First-principles data

According to transition-state theory on optB88-vdW//r2SCAN+rVV10, the reaction Ru(tmm)(CO)3 → Ru(tmm)(CO)2* + CO* (Ru(tmm)(CO)3 = tricarbonyl(trimethylenemethane)ruthenium) at a full inhibitor layer of 3-hexyne (bound by hexyne → C6H9* + ½ H2; 3.3 per nm²) on Mo(110) (clean surface) (A = 1.54 nm², P = 10 Pa) (remark: not checked against measurements; from a constrained structure, not a true saddle; with estimated vibrations) has a log₁₀ of the net reaction rate per surface site (s⁻¹) at 150 °C, side reactions ignored of -16.9, a log₁₀ of the net reaction rate per surface site (s⁻¹) at 250 °C, side reactions ignored of -14.2 and a log₁₀ of the net reaction rate per surface site (s⁻¹) at 350 °C, side reactions ignored of -12.4.

According to transition-state theory on r2SCAN+rVV10, the reaction Mo(CO)6 → Mo(CO)5* + CO at a full inhibitor layer of (dimethylamino)trimethylsilane (bound by SiMe3(NMe2) + H* → SiC3H9* + C2H7N; 2.7 per nm²) on a-Al2O3 (7.2 OH/nm²) (A = 1.11 nm², P = 10 Pa) (remark: not checked against measurements; from a constrained structure, not a true saddle; one patch of a glass that a learned potential made; the separated products may be too high; the slab has a lower form; with estimated vibrations) has a log₁₀ of the net reaction rate per surface site (s⁻¹) at 150 °C, side reactions ignored of -18.9, a log₁₀ of the net reaction rate per surface site (s⁻¹) at 250 °C, side reactions ignored of -15.4 and a log₁₀ of the net reaction rate per surface site (s⁻¹) at 350 °C, side reactions ignored of -12.9.